Formula  Space group  Case  Theory  Remark  Result
monoclinic hafnium oxide  P2<sub>1</sub>/c, no. 14  pair made of an interstitial hydrogen atom and an interstitial nitrogen atom, charge -1, spin 1/2, about C1 symmetry, nucleus: O with 3 Hf at 2.03 to 2.06 Å, 4.36 Å from the atom with the most spin  hybrid DFT (HSE06)  this charge is never the stable one  a<sub>iso</sub>(¹⁷O) -9.58 MHz; ¹⁷O anisotropic hfi parameter (A∥ − a)/2 -3.74 MHz; ¹⁷O quadrupole coupling constant -1.15 MHz; asymmetry of the EFG tensor 0.86; Voronoi spin population of the atom 0.021 electrons; site-projected net spin of s character (PAW sphere) 0.001 electrons
low quartz (silica)  -  pair made of a phosphorus atom occupying a silicon lattice site and an oxygen monovacancy, charge 0, spin 1/2, about C1 symmetry, nucleus: O with 2 Si at 1.61 to 1.64 Å, 1.64 Å from the atom with the most spin, the lower in isotropic coupling's size of 2 such  PBEsol on HSE06 geometries  -  a<sub>iso</sub>(¹⁷O) -39.6 MHz; ¹⁷O anisotropic hfi parameter (A∥ − a)/2 -2.57 MHz; ¹⁷O quadrupole coupling constant -5.27 MHz; Voronoi spin population of the atom 0.018 electrons